{"formula": "complex of RuO(CH₃)₃F with Al(CH₃)₂F formed when RuO(CH₃)₂F₂ and Al(CH₃)₃ exchange ligands in the gas phase", "case": "spin singlet", "xc": "PBE0-D3(BJ)//ωB97X-D3(BJ)", "remark": "not checked against measurements", "enthalpy relative to the separated reactants at 298 K [kJ/mol]": -264.3}
{"formula": "low quartz (SiO₂)", "case": "pair made of the hydrogen interstitial and a silicon vacancy, μ_tot(q = +1) = 2 μB, μ_tot(q = 0) = 1 μB", "xc": "DFT (r2SCAN)", "remark": "one vibration describes it poorly; from an extrapolated curve; such values missed their lab check", "mean number of phonons emitted (Huang–Rhys factor) on relaxing in charge state +1 from the charge 0 geometry": 41}
{"formula": "Ga dangling bond (backed by two As and one O) with added SH near the interface of Al2O3 on Ga-terminated GaAs(001)", "case": "0.7 Å into GaAs from interface 1 (cation-terminated top (001) face of GaAs, in contact with Al₂O₃)", "xc": "DFT (r2SCAN)", "remark": "one site in one model; the passivant also bonds to other atoms; this method missed its lab check", "S-H bond length, charge state 0 [Å]": 1.340, "harmonic S-H stretching-mode wavenumber (q = 0) [cm-1]": 2676, "S-H stretch wavenumber with anharmonic correction, charge 0 [cm-1]": 2573, "harmonic vibrational frequency of the S-D stretch, charge 0 [cm-1]": 1922, "anharmonically corrected S-D stretch wavenumber for charge state 0 [cm-1]": 1868}
{"formula": "Al(acac)I2 on the Al-terminated Ni₂Al₃(101̄1) slab", "case": "acac: acetylacetonate", "xc": "r²SCAN+rVV10//rev-vdW-DF2", "remark": "the same calculation in rev-vdW-DF2 missed its lab check on binding energies; some starts fell apart, so it may be short-lived", "harmonic Gibbs free energy of adsorption at 10 Pa and 200 °C [eV]": -1.54, "harmonic Gibbs free energy of adsorption at 10 Pa and 300 °C [eV]": -1.21, "harmonic Gibbs free energy of adsorption at 10 Pa and 400 °C [eV]": -0.89}
{"formula": "HfO₂/SiO₂ on (001) Si₀.₇₅Ge₀.₂₅ coherently strained to silicon", "case": "O atom (bonded to 1 Si at 1.57 Å and 1 Hf at 2.10 Å with an angle of 139°; 2.6 Å from the defect's centre; 1.8 Å into the amorphous SiO2 from the SiO2/HfO2 interface nearest the channel's lower face) at interstitial H (charge -1; 2.0 Å into the amorphous SiO2 from the Si0.75Ge0.25/SiO2 interface at the channel's lower face) in a stack", "xc": "r²SCAN ΔSCF on HSE06 geometries", "remark": "atoms' shifts narrowly missed their lab check; one small model of the interface; the alloy is an ordered stand-in; atoms move off their sites", "defect-induced shift in the O 1s binding energy of the same atom [eV]": -2.38}
{"formula": "NiSi", "sg": "Pnma", "case": "free-standing 1.28 nm thick (100) film, 20 atomic layers, both faces Si-terminated and cut 0.87 Å above the next Ni layer, with 5.4 N atoms/nm² adsorbed in an ordered layer on the top face, 300 K, current along [010]", "xc": "DFT (r2SCAN)", "remark": "not checked against measurements; partly reconstructed from the ideal cut; magnetic here, unlike the bulk, perhaps spuriously; functionals differ widely on its moments", "ballistic Landauer conductance per unit width at μ − EF = -0.2 eV [G₀/nm]": 8.82, "ballistic Landauer conductance per unit width at μ − EF = -0.1 eV [G₀/nm]": 9.36, "ballistic Landauer conductance per unit width at μ − EF = +0.1 eV [G₀/nm]": 8.77, "ballistic Landauer conductance per unit width at μ − EF = +0.2 eV [G₀/nm]": 8.68}
{"formula": "complex of WH(CH₃)₅ with BH₂CH₃ formed when W(CH₃)₆ and BH₃ exchange ligands in the gas phase", "case": "spin singlet", "xc": "ωB97X-D3(BJ)", "B-C internuclear distance for the bond formed in going from reactants to products [Å]": 1.59, "B-C Mayer bond order (bond formed by the reaction)": 1.19}
{"formula": "a-Al₂O₃ between ruthenium (0001) contacts", "case": "model's 7 Ru atoms bonded to nine Ru in the electrode in a stack", "xc": "PBEsol on r²SCAN geometries", "remark": "atoms' shifts narrowly missed their lab check; one small model of the interface; the stack has a lower, rebuilt form", "mean ΔEB(Ru 3d) (initial state, relative to the electrode-interior mean) [eV]": -0.27, "lowest initial-state Ru 3d chemical shift referenced to the mean peak position inside the electrode [eV]": -0.29, "highest initial-state Ru 3d chemical shift referenced to the mean peak position inside the electrode [eV]": -0.22}